## CaIn intermetallic (Cmmm)
r2SCAN results
magnitude of CQ(In): 85.4 MHz
In NQR frequency ν_NQR (highest line): 14.0 MHz

## BaSc2Pt9 intermetallic (R-3m)
r2SCAN results
magnitude of CQ(Sc): 0.393 MHz
Sc NQR frequency ν_NQR (highest line): 0.084 MHz

## yttrium tin antimonide (Y8SnSb5) (I-4)
r2SCAN+rVV10 results
Sn-site Vzz: 5.46 ×10²¹ V/m²
ηQ(Sn): 0.00

## HfPt2Au intermetallic (Pmmn)
r2SCAN results
average QTAIM charge of Hf: 1.99 e
average QTAIM charge of Pt: -0.75 e
average QTAIM charge of Au: -0.48 e

## sodalite-type Li4Be3As3O12Cl
r2SCAN results
mean Bader basin volume V_Bader of Li: 3.3 Å^3
mean Bader basin volume V_Bader of Be: 1.4 Å^3
mean Bader basin volume V_Bader of As: 7.6 Å^3
mean Bader basin volume V_Bader of O: 16.4 Å^3
mean Bader basin volume V_Bader of Cl: 41.2 Å^3

## silver chromium titanium sulfide (AgCrTiS4) (P2)
r2SCAN results
K/G: 2.66
longitudinal elastic wave velocity (vl): 4.60 km/s
transverse sound velocity: 2.30 km/s
mean acoustic wave velocity: 2.58 km/s
ΘD: 288 K
κ_min: 0.72 W/mK

## barium lanthanum silver sulfide (Ba2LaAg5S6) (C2/m)
GW (G0W0@r2SCAN) results
quasiparticle weight at the valence band maximum: 0.76
renormalisation factor Z at the conduction-band minimum: 0.80

## copper aluminum oxide (CuAl2O4) (I41/amd)
r2SCAN shifted to the HSE06 gap results
ordinary index no at 589 nm (E ⊥ c): 1.96
nc(589 nm): 1.91